formula & symmetry & case & functional & E$_{vac}$ − E$_{VBM}$ [eV] \\
\hline
AsGaInN & R3m & (11$\bar{2}$0) slab, film 7.6 angstroms in thickness & WC & 5.02 \\
chromium(II) fluoride & P2$_{1}$/c & (010) slab, film 4.6 angstroms in thickness & HSE06 & 6.49 \\
Al$_{5}$InP$_{6}$ & Cm & (010) slab, film 11.7 angstroms in thickness & PBEsol & 5.67 \\
Ga2S2Se & Imm2 & (100) surface, 7.5 Å film & PBE & 6.16 \\